Calculations on the Al_{Si} defect in ordered Ge0.75Si0.25O2 (C2/m) (1 of 4 replaced) with PET-OMat-S (machine-learned potential) yield an energy of substitution of 0.5 eV. With MACE-MPA-0 (machine-learned potential), we obtain for the Nb_{Ti}⁰ defect in HfTiNbN3 (I4mm) (30-atom simulation cell, with respect to the elemental phases) a formation energy of 1.3 eV. Calculations on the (110) surface of SmCd (Pm-3m) (5.5 Å film) with r²SCAN (remark: doubtful: it includes the strain energy of another functional's geometry) yield a surface energy σ of 0.6 J m⁻². With r²SCAN, we obtain for LaY3Al4O12 (Im-3m) (remark: doubtful: the cell and its end members may not have kept one structure) a mixing enthalpy with respect to Pm-3m LaAlO3 and Pm-3m YAlO3 of 4.289 meV atom⁻¹. Calculations on a (10-10)-oriented hcp Ir surface (thickness t = 7.1 Å) with r²SCAN yield an electronic DOS in a window of about ±0.2 eV centered on the Fermi energy of 1.266 states/eV per atom. Calculations on the (100) surface of In2GaAl2Sb5 (Imm2) (9.1 Å film) with LDA (remark: doubtful: it includes the strain energy of another functional's geometry) yield a surface energy σ of 0.6 J m⁻². Calculations on a (111)-oriented NiSi2 surface (Fm-3m) (thickness t = 15.7 Å) with LDA (VWN) yield an electronic DOS in a window of about ±0.2 eV centered on the Fermi energy of 0.331 states/eV per atom. Calculations on the (001) surface of PdSi (P4/nmm) (15.1 Å film) with LDA (remark: doubtful: it includes the strain energy of another functional's geometry) yield a surface energy σ of 1.3 J m⁻². Calculations on ordered MoS0.75SeTe0.25 (P3m1) with HSE06 yield a theoretical gap between the highest occupied and lowest unoccupied levels of 0.146 eV. With rev-vdW-DF2, we obtain for MoVS4 (P-6m2) an electronic DOS in a window of about ±0.4 eV centered on the Fermi energy of 0.317 states/eV per atom, a DOS spin polarization near E_F of -16.99 % and a max. atomic spin moment m_s of 0.645 Bohr magnetons. With LDA, we obtain for the Pb_{In} defect (next to 1 In and 3 Te) in ordered InTe0.5Se0.5 (P6_3mc) (1 of 16 replaced) (remark: doubtful: it includes the strain energy of another functional's geometry) an energy of substitution of 1.0 eV. With PBEsol, we obtain for the (110) surface of AgCd (Pm-3m) (7.0 Å film) (remark: doubtful) an electronic DOS in a window of about ±0.2 eV centered on the Fermi energy of 0.369 states/eV per atom. With rev-vdW-DF2, we obtain for the Ti_{Nb} defect in AlB2-type NbB2 (doped at 1 in 8, biaxially strained by +1.2% in the (0001) plane) an electronic DOS in a window of about ±0.4 eV centered on the Fermi energy of 0.310 states/eV per atom. Calculations on Rb2Pb2Sn2O7 (P-3) with MACE-MPA-0 (machine-learned potential) yield an atomic volume of 23 A^3/atom. Calculations on LaYCl6 (P-6) with vdW-DF-cx yield an incompressibility of 42 GPa. With PBE, we obtain for a (10-10)-oriented VMoN2 surface (P-3m1) (thickness t = 9.6 Å) (remark: doubtful: it includes the strain energy of another functional's geometry) a surface energy σ of 2.1 J m⁻².